Simulation summary

MoNb$_{2}$Ba$_{3}$O$_{9}$ [No. 164]
functional: r²SCAN+U
average on-site harmonic force constant for barium: 98 N/m
average on-site harmonic force constant for niobium: 392 N/m
average on-site harmonic force constant for molybdenum: 356 N/m
average on-site harmonic force constant for oxygen: 162 N/m

InAuCa [No. 62]
functional: DFT (r2SCAN)
average on-site harmonic force constant for calcium: 55 N/m
average on-site harmonic force constant for gold: 73 N/m
average on-site harmonic force constant for indium: 88 N/m

AgCu2MnS4 [I-42m]
functional: DFT (r2SCAN)
average on-site harmonic force constant for silver: 58 N/m
average on-site harmonic force constant for copper: 84 N/m
average on-site harmonic force constant for manganese: 182 N/m
average on-site harmonic force constant for sulfur: 123 N/m

InAlP2 [I-42d]
functional: DFT (r2SCAN)
average on-site harmonic force constant for indium: 146 N/m
average on-site harmonic force constant for aluminum: 175 N/m
average on-site harmonic force constant for phosphorus: 182 N/m

double perovskite MnNiDy$_{2}$O$_{6}$
functional: r²SCAN+U
average on-site harmonic force constant for dysprosium: 228 N/m
average on-site harmonic force constant for nickel: 223 N/m
average on-site harmonic force constant for manganese: 472 N/m
average on-site harmonic force constant for oxygen: 201 N/m

Nd$_{2}$BaO$_{4}$ [No. 62]
functional: DFT (r2SCAN)
average on-site harmonic force constant for barium: 100 N/m
average on-site harmonic force constant for neodymium: 210 N/m
average on-site harmonic force constant for oxygen: 116 N/m

Sr6TiO8 [Fm-3m]
functional: DFT (r2SCAN)
average on-site harmonic force constant for strontium: 131 N/m
average on-site harmonic force constant for titanium: 256 N/m
average on-site harmonic force constant for oxygen: 122 N/m

Bi$_{2}$BaO$_{6}$ [No. 70]
functional: DFT (r2SCAN)
average on-site harmonic force constant for barium: 78 N/m
average on-site harmonic force constant for bismuth: 447 N/m
average on-site harmonic force constant for oxygen: 167 N/m

LaCrO4F [C2/m]
functional: DFT (r2SCAN)
average on-site harmonic force constant for lanthanum: 193 N/m
average on-site harmonic force constant for chromium: 1014 N/m
average on-site harmonic force constant for oxygen: 261 N/m
average on-site harmonic force constant for fluorine: 80 N/m

FeLaSi$_{2}$ [No. 63]
functional: DFT (r2SCAN)
average on-site harmonic force constant for lanthanum: 122 N/m
average on-site harmonic force constant for iron: 143 N/m
average on-site harmonic force constant for silicon: 129 N/m

molybdenum trioxide-II [No. 11]
functional: r²SCAN+rVV10
average on-site harmonic force constant for molybdenum: 769 N/m
average on-site harmonic force constant for oxygen: 279 N/m

RhMn$_{4}$S$_{8}$ [No. 12]
functional: DFT (r2SCAN)
average on-site harmonic force constant for manganese: 150 N/m
average on-site harmonic force constant for rhodium: 191 N/m
average on-site harmonic force constant for sulfur: 132 N/m

Ga2V4O9 [C2/c]
functional: r²SCAN+U
average on-site harmonic force constant for gallium: 250 N/m
average on-site harmonic force constant for vanadium: 301 N/m
average on-site harmonic force constant for oxygen: 214 N/m

orthorhombic bismuth metasilicate [No. 36]
functional: DFT (r2SCAN)
average on-site harmonic force constant for bismuth: 204 N/m
average on-site harmonic force constant for silicon: 684 N/m
average on-site harmonic force constant for oxygen: 235 N/m

AgGeO$_{5}$As [No. 15]
functional: DFT (r2SCAN)
average on-site harmonic force constant for silver: 85 N/m
average on-site harmonic force constant for germanium: 368 N/m
average on-site harmonic force constant for arsenic: 728 N/m
average on-site harmonic force constant for oxygen: 259 N/m

lutetium oxide [No. 167]
functional: DFT (r2SCAN)
average on-site harmonic force constant for lutetium: 255 N/m
average on-site harmonic force constant for oxygen: 175 N/m

InZr$_{2}$N MAX phase
functional: DFT (r2SCAN)
average on-site harmonic force constant for zirconium: 211 N/m
average on-site harmonic force constant for indium: 88 N/m
average on-site harmonic force constant for nitrogen: 181 N/m

VSe$_{4}$ [No. 15]
functional: r²SCAN+rVV10
average on-site harmonic force constant for vanadium: 226 N/m
average on-site harmonic force constant for selenium: 138 N/m

Ta$_{6}$Sr$_{3}$Si$_{4}$O$_{26}$ [No. 189]
functional: DFT (r2SCAN)
average on-site harmonic force constant for strontium: 57 N/m
average on-site harmonic force constant for tantalum: 519 N/m
average on-site harmonic force constant for silicon: 754 N/m
average on-site harmonic force constant for oxygen: 283 N/m

Mn3Fe2Ge3O12 [Ia-3d]
functional: r²SCAN+U
average on-site harmonic force constant for manganese: 88 N/m
average on-site harmonic force constant for iron: 261 N/m
average on-site harmonic force constant for germanium: 566 N/m
average on-site harmonic force constant for oxygen: 232 N/m

V$_{5}$CoO$_{12}$ [No. 1]
functional: r²SCAN+U
average on-site harmonic force constant for cobalt: 142 N/m
average on-site harmonic force constant for vanadium: 601 N/m
average on-site harmonic force constant for oxygen: 227 N/m

Mg$_{4}$P$_{6}$N$_{12}$Te [No. 217]
functional: DFT (r2SCAN)
average on-site harmonic force constant for magnesium: 152 N/m
average on-site harmonic force constant for phosphorus: 783 N/m
average on-site harmonic force constant for nitrogen: 458 N/m
average on-site harmonic force constant for tellurium: 114 N/m

CrSO$_{4}$F [No. 2]
functional: r²SCAN+U
average on-site harmonic force constant for chromium: 388 N/m
average on-site harmonic force constant for sulfur: 1224 N/m
average on-site harmonic force constant for oxygen: 388 N/m
average on-site harmonic force constant for fluorine: 157 N/m

scheelite-type sodium perrhenate
functional: DFT (r2SCAN)
average on-site harmonic force constant for sodium: 27 N/m
average on-site harmonic force constant for rhenium: 1238 N/m
average on-site harmonic force constant for oxygen: 307 N/m

MnN$_{2}$Se$_{2}$ [No. 12]
functional: r²SCAN+rVV10
average on-site harmonic force constant for manganese: 178 N/m
average on-site harmonic force constant for nitrogen: 796 N/m
average on-site harmonic force constant for selenium: 113 N/m

HgK$_{4}$Sb$_{2}$ [No. 166]
functional: r²SCAN+rVV10
average on-site harmonic force constant for potassium: 22 N/m
average on-site harmonic force constant for mercury: 90 N/m
average on-site harmonic force constant for antimony: 72 N/m

thallium antimony telluride [No. 166]
functional: r²SCAN+rVV10
average on-site harmonic force constant for thallium: 26 N/m
average on-site harmonic force constant for antimony: 51 N/m
average on-site harmonic force constant for tellurium: 58 N/m

CoBiSeO$_{6}$ [No. 163]
functional: r²SCAN+U
average on-site harmonic force constant for bismuth: 138 N/m
average on-site harmonic force constant for cobalt: 522 N/m
average on-site harmonic force constant for selenium: 601 N/m
average on-site harmonic force constant for oxygen: 241 N/m

HfP2S6 [P42/m]
functional: DFT (r2SCAN)
average on-site harmonic force constant for hafnium: 171 N/m
average on-site harmonic force constant for phosphorus: 386 N/m
average on-site harmonic force constant for sulfur: 163 N/m

Ag2HgGeTeSe3 [Cm]
functional: r²SCAN+rVV10
average on-site harmonic force constant for silver: 54 N/m
average on-site harmonic force constant for mercury: 57 N/m
average on-site harmonic force constant for germanium: 179 N/m
average on-site harmonic force constant for tellurium: 111 N/m
average on-site harmonic force constant for selenium: 116 N/m

WGa$_{2}$MnO$_{8}$ [No. 65]
functional: r²SCAN+U
average on-site harmonic force constant for manganese: 419 N/m
average on-site harmonic force constant for gallium: 263 N/m
average on-site harmonic force constant for tungsten: 564 N/m
average on-site harmonic force constant for oxygen: 250 N/m

cesium difluorophosphate [No. 62]
functional: DFT (r2SCAN)
average on-site harmonic force constant for cesium: 31 N/m
average on-site harmonic force constant for phosphorus: 1095 N/m
average on-site harmonic force constant for oxygen: 382 N/m
average on-site harmonic force constant for fluorine: 212 N/m